Simulation summary

Q: What does r²SCAN+U give for Na2Fe(CO3)(SO4) (P21/m)?
A: The largest spin moment within a sphere is 3.41 μB.

Q: What does r²SCAN+U give for orthorhombic Cs$_{2}$VF$_{6}$ (Cmcm)?
A: The field gradient Vzz (V) is 8.95 ×10²¹ V/m², the field gradient's asymmetry (V) is 0.05, the quadrupole coupling size (V) is 11.2 MHz and the highest NQR line (V) is 2.41 MHz.

Q: What does r²SCAN give for Ni12SnSb3 (P4/mmm)?
A: The interband ε2 (3 eV) is 8.7 and the interband ε2 (5 eV) is 8.9.

Q: What does r²SCAN+rVV10 give for monoclinic Cs$_{2}$Hg$_{3}$Cl$_{8}$ (C2/m)?
A: The hole mass (along b) is 1.6 m_e, the hole mass (along c) is 6.1 m_e and the hole mass (normal to the bc plane) is 25 m_e.

Q: What does r²SCAN give for L12 Ni$_{3}$Ge (Pm$\bar{3}$m)?
A: The electrons per atom (filled shells, Ni 3d) is 8.9, the band centre from the Fermi level (filled shells, Ni 3d) is -2.00 eV, the electrons per atom (filled shells, Ge 4s) is 1.5, the band centre from the Fermi level (filled shells, Ge 4s) is -9.83 eV, the electrons per atom (filled shells, Ge 4p) is 3.0 and the band centre from the Fermi level (filled shells, Ge 4p) is -4.99 eV.

Task: estimate the r²SCAN+rVV10 result for hexagonal Y$_{6}$PtTe$_{2}$ (P$\bar{6}$2m).
Answer: field gradient Vzz (Te) -9.29 ×10²¹ V/m² and field gradient's asymmetry (Te) 0.00

Q: What does r²SCAN give for tetragonal VCo$_{5}$Ga$_{4}$ (P4/mmm)?
A: The mean Bader charge (V) is 1.00 e, the mean Bader charge (Co) is -0.42 e and the mean Bader charge (Ga) is 0.28 e.

Task: estimate the r²SCAN+U result for rhombohedral Ag$_{4}$Mn$_{3}$O$_{8}$ (R32).
Answer: mean Bader charge (Ag) 0.65 e, mean Bader charge (Mn) 1.98 e and mean Bader charge (O) -1.07 e

Q: What does r²SCAN give for HfZrPdCu (Amm2)?
A: The sizes of spin moments (with spin-orbit coupling, Zr) is 0.18 μB.

Task: estimate the r²SCAN+rVV10 result for USb2O6 (C2/m).
Answer: electron mass within layers 11 m_e, electron density of states mass 26 m_e, effective density of conduction states at 300 K 3.4e+21 per cm³, distance to the next conduction band 0.00 eV, hole mass 1.0 m_e and hole mass within layers 0.98 m_e

Q: What does r²SCAN+rVV10 give for monoclinic AlAs$_{3}$S$_{5}$Cl$_{4}$ (P2$_{1}$/m)?
A: The formation energy is -0.75 eV per atom.

Q: What does r²SCAN+U+rVV10 give for orthorhombic ordered VOI$_{0.5}$Br$_{0.5}$ (Pmm2)?
A: The nearest neighbours (V–O) is 1.97 Å, the nearest neighbours (V–Br) is 2.54 Å and the nearest neighbours (V–I) is 2.71 Å.

Task: estimate the r²SCAN result for monoclinic Th$_{8}$HfS$_{17}$ (C2/m).
Answer: site moments (Hf) 0.17 μB

Q: What does r²SCAN give for hexagonal CaNi$_{5}$ (P6/mmm)?
A: The electrons per atom (filled shells, Ni 3d) is 8.9 and the band centre from the Fermi level (filled shells, Ni 3d) is -1.91 eV.

Q: What does r²SCAN give for monoclinic yttrium cyanamide (C2/m)?
A: The shear modulus is 46.3 GPa, the Young's modulus is 122 GPa, the Poisson ratio is 0.31, the density is 3.53 g/cm³, the hydrostatic bulk modulus is 96.3 GPa and the universal anisotropy index is 2.0.

Task: estimate the r²SCAN+rVV10 result for C6H5N2Cl (P-1).
Answer: mean Bader basin volume (C) 10.1 Å³, mean Bader basin volume (H) 4.9 Å³, mean Bader basin volume (N) 18.1 Å³ and mean Bader basin volume (Cl) 34.7 Å³